| formula | space group | theory | bare plasma frequency ω_pl [eV] | Fermi velocity v_F (rms) [×10⁵ m/s] | figure of merit ρ_0λ [×10⁻¹⁶ Ω m²] | minimum plasma frequency [eV] | largest intraband plasma frequency [eV] | ρλ along the most favorable axis [×10⁻¹⁶ Ω m²] |
|---|---|---|---|---|---|---|---|---|
| Fe2PtCu | Pmmn, No. 59 | r²SCAN | 5.29 | 5.31 | 11.9 | 5.08 | 5.57 | 11.5 |